Compound	Symmetry	System	Method	Remark	Result
Ni₃O₅B	#55	-	r2SCAN	the magnetic order is undecided	net magnetic moment 0.33 μB/atom
Mo₂Tl₂TeO₉	#15	-	r2SCAN+rVV10	-	density 6.59 g/cm³; energy above competing phases 5 meV/atom; cohesive energy 4.90 eV/atom
PdCoV₆	#200	(100) face	r2SCAN	-	surface energy 2.73 J/m2
Al₄C₂SeS	#82	substitutional Sb impurity at the Se site	r2SCAN, against HSE06's band edges	-	defect's donor level, below the conduction-band bottom 1.47 eV; defect's acceptor level, above the valence-band top 1.35 eV; defect's deepest level, from the nearer band edge 0.93 eV; peak of the defect's emission 1.08 eV; defect's classical barrier to capture 1.06 eV